Calculated properties

Task: estimate the rev-vdW-DF2 result for IrCl(CO)3 adsorbed on Ir(111) precovered with 6.8 Cl per nm² (1.03 nm² cell).
Answer: nearest-neighbor distance from adsorbate Ir to surface Ir 2.67 angstrom, closest C(ads)–Ir(surf) contact 1.97 angstrom, closest Cl(ads)–Ir(surf) contact 2.38 angstrom, d$_{max}$(Ir-C) within the adsorbate 2.11 angstrom, d$_{max}$(C-O) within the adsorbate 1.18 angstrom and length of the Ir–Cl bond in the adsorbed state 2.48 angstrom